compound, system, theory, remark, result
"F⁻-induced Si-H bond rupture in the Si(GeH3)3-H cluster of SiGe, with NH4⁺, in water", "1 M pre-complexed etchant, +3 explicit H2O, associative route", LC-ωPBE-D3(BJ)/SMD//B3LYP-D4, this method missed its lab check, Gibbs energy change ΔG for forming the prereaction complex from the separated reactants at 25 °C 22.7 kJ/mol; Gibbs free energy change at 25 °C from the separated reactants to transition state 1 (Si-F bond-forming step) 78.2 kJ/mol; ΔG(separated reactants → intermediate adduct) at 25 °C 67.3 kJ/mol; free energy of the second transition state (Si–H bond breaking and hydrogen transfer) with respect to the isolated reactants at 25 °C 110.1 kJ/mol; Gibbs free energy of the product complex relative to the separated reactants at 25 °C 7.9 kJ/mol
aqueous cleavage of the Si-H bond of Si(CH3)3-H (a cluster model of hydrogen-rich SiC or SiCO) by HF, "extra explicit H2O: 3, etchant: 1 mol/L, pathway: direct, no adduct", ωB97M-V/SMD//B3LYP-D4, this method missed its lab check, "Gibbs energy change ΔG for forming the prereaction complex from the separated reactants at 25 °C 25.3 kJ/mol; ΔG_TS relative to the free reactants at 25 °C (Si–F formed, Si–H broken, 4 H transferred) 127.5 kJ/mol; Gibbs free energy of the product complex relative to the separated reactants at 25 °C -78.3 kJ/mol"